{"compound": "glassy Sc₂O₃", "system": "reaction Sc-O + HF → Sc-F + H-O of one molecule with one Sc-O bond, after reaction at a representative 2.03 Å Sc–O bond, attacked Sc with 6 O neighbours, leaving O with 4 Sc at 92°, 98°, 119° to the bond", "method": "r²SCAN+rVV10", "remark": "a learned potential made the glass; other bonds change too; the molecule falls apart with no barrier; the attacked bond doesn't fully break", "atoms-in-molecules (AIM) charge on the Sc undergoing attack [e]": 2.08, "Bader charge of the leaving oxygen [e]": -1.39, "AIM charge on the fluorine atom from the reactant molecule [e]": -0.82, "Bader charge on the transferred H atom [e]": 0.64}